Computed values

Pca2_1 ZrO2:(Gd,Ti) with 12.5% Gd and 6.25% Ti on the cation sublattice and 3.12% charge-compensating V_O on the O sublattice, cell and ions relaxed to zero stress, single Zr26Gd4Ti2O62 SQS cell by HSE06 on r2SCAN+rVV10 geometries (remark: not checked against measurements; the polar phase is strongly distorted; 4f levels left out) => calculated bandgap (counting any defect levels) 4.58 eV
the gas-phase reaction Ba(dmae)2 → Ba(dmae) + dmae, dmae: 2-dimethylaminoethoxo by a collision-limit estimate on ωB97M(2)//PBE0-D3(BJ) (remark: not checked against measurements) => log10 of the upper limit to the high-pressure-limit rate constant (s⁻¹) at 200 °C -26.2, log10 of the upper limit to the high-pressure-limit rate constant (s⁻¹) at 300 °C -17.9, log10 of the upper limit to the high-pressure-limit rate constant (s⁻¹) at 400 °C -12.0
a-MoO3 with 4.1 OH/nm² (Mo native oxide model), inhibitor layer of pyridine (bound by pyridine → C5H4N* + H*), 1.46 nm² supercell by optB88-vdW//r2SCAN+rVV10 (remark: r2SCAN+rVV10 missed its lab check on layers' densities and losses; its electronic state is in doubt; not fully relaxed; one more molecule would fit; one patch of a glass that a learned potential made; sensitive to the site; some protons have moved; this layer may not form) => number of molecules per unit area at saturation (until sites run out or further molecules gain over 1.0 eV less than the first) 1.4 molecules per nm²
pristine iridium (111) substrate, N atom (in C4H13NSi2; bonded to H and 2 Si, and to Ir of the surface) of reacted SiMe3(NHSiMe3) (split into C4H13NSi2 (on Ir) and 2 × CH3 (on Ir)), 0.98 nm⁻² coverage by r2SCAN+rVV10 (remark: other products may be lower) => N–H bond length 1.02 angstrom, N–Si bond length 1.79 angstrom, adsorbate–substrate bond distance d(N–Ir) 2.16 angstrom, vertical position with respect to the top non-H surface atom prior to adsorption 2.2 angstrom
β-Si3N4(0001) with 6.0 OH and 6.0 NH per nm², dichlorobis(cyclopentadienyl)hafnium adsorbed, 1.50 nm² cell, gas at 10 Pa by transition-state theory on optB88-vdW//r2SCAN+rVV10 (remark: not checked against measurements; the slab has a lower form) => log₁₀ of the equilibrium fractional surface coverage of the undissociated molecule at 250 °C, reactions excluded -6.2
Ge replacing Ga near the amorphous SiO2/amorphous InGaZnO4 interface (structural model 2), within non-crystalline InGaZnO4, 4.1 Å from interface no. 1 by TASK (remark: one site in one model; shallow levels aren't counted) => Fermi-level-independent charge state in the band gap of amorphous InGaZnO4 1 e
CaHg2 in P6/mmm, r2SCAN structure by DFT-r2SCAN => product of bulk resistivity and electron mean free path for current along a, with constant mean free path 17.0 ×10⁻¹⁶ Ω m², resistivity–mean free path product for transport along c, constant-λ approximation 13.8 ×10⁻¹⁶ Ω m², product of bulk resistivity and electron mean free path ρ0λ (constant λ, conductivity averaged over directions) 15.8 ×10⁻¹⁶ Ω m²
the reaction Ni(CH2CHCH)* → Ni* + CH2CHCH* on Ni-terminated δ-Ni2Si(100) (axes b < a < c) by RPBE//rev-vdW-DF2 (remark: the saddle has no imaginary mode on a rigid slab) => intrinsic activation energy of the surface step, from the adsorbed reactant 0.37 eV
monoclinic HfO2 (-111) surface after fluorination (18.3 × 10¹⁴ F atoms/cm²), intact adsorbed SiMe3(NMe2), 0.76 nm⁻² coverage by r2SCAN on r2SCAN+rVV10 geometries (remark: the surface is metastable, as it has a lower form; a bond of the surface opens) => change in the vacuum energy level from the adsorbate-free to the adsorbate-covered surface -2.15 eV
gaseous RuHI2 by ωB97M-V//PBE0-D3(BJ) => EBS(MS = 1/2) − E(S = 3/2) 53.9 kJ/mol
reaction AlH(SiH3)(g) + e⁻ → Al(SiH3)⁻(g) + H(g) by B2GP-PLYP-D3(BJ)//ωB97X-D3(BJ) (remark: not checked against measurements) => 0 K thermochemical threshold energy 1.51 eV
α-Al2O3 in R-3c, interstitial Cu, charge +2, spin 1/2, about Ci symmetry, nucleus: Al with 6 O at 1.81 to 1.99 Å and 1 Cu at 2.25 Å, 2.25 Å from the atom with the most spin, mean of 2 alike by r2SCAN on HSE06 geometries => aluminum-27 nuclear quadrupole coupling eQV_zz/h -1.87 MHz, site spin magnetisation (Voronoi-cell integration) -0.003 electrons
amorphous phase of In-Ga-Zn-O with 5:1:3 cation stoichiometry, O atom (bonded to 3 In; 3.67 Å from the defect) at interstitial H (charge -1; as H on metal; nearest metals Zn at 1.7 Å, Zn at 1.8 Å, Zn at 1.9 Å, In at 3.3 Å and In at 3.3 Å) by DFT-r2SCAN (remark: such values missed their lab check; a learned potential made the glass; usually not the lowest form at this charge) => C_Q (e²qQ/h) of ¹⁷O 6.15 MHz, ηQ 0.23
MgO (magnesium oxide) in Fm-3m, (B_Mg–V_O) defect complex, ground-state structure at each charge state q by DFT-r2SCAN (remark: not checked against measurements) => Ω_rel for q = +3 with EF at the valence-band maximum 10.4 Å³, relaxation volume in charge state +3 with the Fermi level at the conduction band minimum 39.9 Å³, minimum dE_f/dε over defect orientations for biaxial tensile strain in the (001) plane, q = +3, EF at the VBM -213 meV/%, biaxial strain coefficient of the defect formation energy ((001) plane, tensile positive), highest value over all orientations, charge state +3, Fermi energy at the valence-band edge -120 meV/%, lowest slope of formation energy vs. tensile strain among defect orientations, uniaxial stress along [110], charge +3, Fermi level at the valence band maximum -123 meV/%, strain coefficient of the formation energy (tension positive) for uniaxial loading along [110] with free lateral relaxation, most positive over orientations, charge +3, Fermi level at EV -37 meV/%
β-Ga2O3 (C2/m) with Ta on 2.5% of the Ga sites (9.5×10²⁰ cm⁻³), periodic array of neutral dopants, site beside 6 O, at the undoped r2SCAN lattice, no spin-orbit coupling by TASK on r2SCAN geometries (remark: not checked against measurements) => atom-projected weight of Ta at the conduction band edge EC 3.5 %, difference in conduction band edge energy between spin channels (minority minus majority) -0.011 eV
near-interface Si dangling-bond defect in Al2O3/Si(001) (three Si neighbors) after substitution of P for the undercoordinated atom, interface 1 (Al2O3 on the upper Si(001) face), 0.9 Å into the Si by DFT-r2SCAN (remark: one site in one model; shallow levels aren't counted) => stable charge state throughout the Si band gap 0.00 e